| Compound | Space group | Functional | Theoretical bandgap [eV] | expt. |
|---|---|---|---|---|
| tetragonal ZrO₂ | - | HSE06 | 5.7 | band gap 5.8 eV (tetragonal) |
| SnCuMg | F4̄3m | HSE06 | 0.0 | - |